Computed values

Crystal; System; Functional; Remark; C_Q(²H) [MHz]; η (EFG)
InGaZnO4 (amorphous, low density, 4.75 g/cm³); "H atom (neighbours Ga at 1.63 Å (which has 3 O), Zn at 1.94 Å (3 O); nearest O at 2.74 and 2.92 Å) at an O vacancy holding one H (charge +1; as H on metal; the missing O was bonded to 1 Ga and 2 Zn; nearest metals Ga at 1.8 Å, Zn at 2.1 Å, Zn at 2.8 Å, In at 3.1 Å and Ga at 3.7 Å)"; r2SCAN; "such values missed their lab check, which had only other elements; a learned potential made the glass"; 0.067; 0.14